DFT results

## monoclinic Y2PdGa2(010) surface [C2/m], 4.3 Å film
DFT-r2SCAN results
average nearest-neighbor distance: 2.683 angstrom
slab thickness between the outermost nuclei: 2.698 angstrom
smallest interatomic separation: 2.453 angstrom

## monoclinic Zr2CoS4(010) surface [Cm], 7.2 Å film
DFT-PBEsol results
average nearest-neighbor distance: 2.301 angstrom
slab thickness between the outermost nuclei: 5.795 angstrom
smallest interatomic separation: 2.115 angstrom

## orthorhombic Y3Pt(001) surface [Pnma], 12.9 Å film
DFT-r2SCAN results
average nearest-neighbor distance: 2.787 angstrom
slab thickness between the outermost nuclei: 10.97 angstrom
smallest interatomic separation: 2.701 angstrom

## tetragonal Ti2VSn(110) surface [P4/mmm], 9.3 Å film
DFT-PBEsol results
average nearest-neighbor distance: 2.655 angstrom
slab thickness between the outermost nuclei: 7.712 angstrom
smallest interatomic separation: 2.518 angstrom

## rhombohedral Mn2Bi3(0001) surface [R-3c], 8.7 Å film
DFT-r2SCAN results
average nearest-neighbor distance: 2.780 angstrom
slab thickness between the outermost nuclei: 8.302 angstrom
smallest interatomic separation: 2.718 angstrom

## trigonal CaZn2Sb2(10-11) surface [P-3m1], 13.6 Å film
DFT-r2SCAN results
average nearest-neighbor distance: 2.750 angstrom
slab thickness between the outermost nuclei: 11.02 angstrom
smallest interatomic separation: 2.583 angstrom

## trigonal Sc3HfC2S2(11-20) surface [P3m1], 6.8 Å film
DFT-r2SCAN results
average nearest-neighbor distance: 2.253 angstrom
slab thickness between the outermost nuclei: 5.698 angstrom
smallest interatomic separation: 2.111 angstrom

## perovskite NaOsO3(001) surface, 10.6 Å film
DFT-r2SCAN results
average nearest-neighbor distance: 1.968 angstrom
slab thickness between the outermost nuclei: 9.949 angstrom
smallest interatomic separation: 1.778 angstrom

## tetragonal BaMgCu(100) surface [P4/nmm], 6.5 Å film
DFT-r2SCAN results
average nearest-neighbor distance: 2.862 angstrom
slab thickness between the outermost nuclei: 4.265 angstrom
smallest interatomic separation: 2.599 angstrom

## Y2CuAs2 [P63/mmc], (11-20) surface, 4.1 Å film
DFT-r2SCAN results
average nearest-neighbor distance: 2.652 angstrom
slab thickness between the outermost nuclei: 2.415 angstrom
smallest interatomic separation: 2.465 angstrom

## tetragonal ordered In0.2Al0.8P0.2Sb0.8(100) surface [I-4], 19.2 Å film
DFT-r2SCAN results
average nearest-neighbor distance: 2.569 angstrom
slab thickness between the outermost nuclei: 18.56 angstrom
smallest interatomic separation: 2.390 angstrom

## MgZrSn, (001) surface slab, about 8 Å thick (on the ordered crystal's own axes), with Si for the outermost Sn
DFT-PBEsol results
average nearest-neighbor distance: 2.901 angstrom
thickness between the outermost atoms: 4.972 angstrom
distance from a substituent to the closest unsubstituted atom of the slab: 2.903 angstrom

## hexagonal VCu2(11-20) surface [P6/mmm], 8.3 Å film
DFT-r2SCAN results
average nearest-neighbor distance: 2.385 angstrom
slab thickness between the outermost nuclei: 6.302 angstrom
smallest interatomic separation: 2.354 angstrom

## Ir2CoAl, (11-20) surface slab, about 8 Å thick, with Ag for the outermost Al
DFT-PBEsol results
average nearest-neighbor distance: 2.452 angstrom
thickness between the outermost atoms: 7.293 angstrom
distance from a substituent to the closest unsubstituted atom of the slab: 2.617 angstrom

## hexagonal Sc6WSb2(10-10) surface [P-62m], 19.6 Å film
DFT-r2SCAN results
average nearest-neighbor distance: 2.869 angstrom
slab thickness between the outermost nuclei: 17.78 angstrom
smallest interatomic separation: 2.733 angstrom

## tetragonal Ta6CrRu(100) surface [I4/mmm], 8.9 Å film
DFT-r2SCAN results
average nearest-neighbor distance: 2.655 angstrom
slab thickness between the outermost nuclei: 6.650 angstrom
smallest interatomic separation: 2.571 angstrom

## ZrCoGe [Pnma], (010) surface, 5.8 Å film
DFT-r2SCAN results
average nearest-neighbor distance: 2.479 angstrom
slab thickness between the outermost nuclei: 4.270 angstrom
smallest interatomic separation: 2.355 angstrom

## tetragonal AgIn5(110) surface [P4/mmm], 6.9 Å film
DFT-r2SCAN results
average nearest-neighbor distance: 3.106 angstrom
slab thickness between the outermost nuclei: 5.267 angstrom
smallest interatomic separation: 2.802 angstrom

## tetragonal LaPd5Ag2(100) surface [I4/mmm], 10.4 Å film
DFT-r2SCAN results
average nearest-neighbor distance: 2.793 angstrom
slab thickness between the outermost nuclei: 8.680 angstrom
smallest interatomic separation: 2.713 angstrom

## monoclinic AgMnO2(100) surface [C2/m], 10.7 Å film
DFT-HSE06 results
remark: not the ground state
average nearest-neighbor distance: 1.950 angstrom
slab thickness between the outermost nuclei: 9.179 angstrom
smallest interatomic separation: 1.885 angstrom

## rhombohedral MgPb3S2Se2(10-10) surface [R-3m], 3.6 Å film
DFT-HSE06 results
average nearest-neighbor distance: 2.619 angstrom
slab thickness between the outermost nuclei: 3.660 angstrom
smallest interatomic separation: 2.285 angstrom

## orthorhombic TiV5(100) surface [Cmmm], 10.8 Å film
DFT-r2SCAN results
average nearest-neighbor distance: 2.530 angstrom
slab thickness between the outermost nuclei: 8.691 angstrom
smallest interatomic separation: 2.473 angstrom

## HfTi2N2 [Immm], (100) surface, 4.6 Å film
DFT-r2SCAN results
average nearest-neighbor distance: 2.063 angstrom
slab thickness between the outermost nuclei: 2.957 angstrom
smallest interatomic separation: 2.030 angstrom

## monoclinic Y3Cu2Zn4(001) surface [C2/m], 7.6 Å film
DFT-r2SCAN results
average nearest-neighbor distance: 2.641 angstrom
slab thickness between the outermost nuclei: 5.765 angstrom
smallest interatomic separation: 2.463 angstrom

## B19 TiPd(100) surface [Pmma], 6.8 Å film
DFT-PBEsol results
average nearest-neighbor distance: 2.652 angstrom
slab thickness between the outermost nuclei: 4.535 angstrom
smallest interatomic separation: 2.619 angstrom

## orthorhombic CuPSe(001) surface [Pnma], 5.4 Å film
DFT-r2SCAN results
average nearest-neighbor distance: 2.177 angstrom
slab thickness between the outermost nuclei: 4.129 angstrom
smallest interatomic separation: 2.151 angstrom

## rhombohedral Hf2GaN(11-20) surface [R3m], 4.8 Å film
DFT-r2SCAN results
average nearest-neighbor distance: 2.253 angstrom
slab thickness between the outermost nuclei: 3.140 angstrom
smallest interatomic separation: 2.047 angstrom

## orthorhombic PuSb2(110) surface [Cmce], 6.5 Å film
DFT-PBEsol results
average nearest-neighbor distance: 3.006 angstrom
slab thickness between the outermost nuclei: 4.288 angstrom
smallest interatomic separation: 2.855 angstrom

## orthorhombic Cu2SiSe3(100) surface [Cmc2_1], 5.7 Å film
DFT-HSE06 results
average nearest-neighbor distance: 2.297 angstrom
slab thickness between the outermost nuclei: 3.939 angstrom
smallest interatomic separation: 2.236 angstrom

## tetragonal Hf4CN3(110) surface [P4/mmm], 4.5 Å film
DFT-r2SCAN results
average nearest-neighbor distance: 2.192 angstrom
slab thickness between the outermost nuclei: 2.530 angstrom
smallest interatomic separation: 2.139 angstrom

## rhombohedral Y2PtTe(11-20) surface [R-3m], 6.1 Å film
DFT-r2SCAN results
average nearest-neighbor distance: 2.833 angstrom
slab thickness between the outermost nuclei: 4.607 angstrom
smallest interatomic separation: 2.685 angstrom

## Zr2Ta3Ir [P63/mmc], (10-10) surface, 9.5 Å film
DFT-r2SCAN results
average nearest-neighbor distance: 2.791 angstrom
slab thickness between the outermost nuclei: 7.884 angstrom
smallest interatomic separation: 2.600 angstrom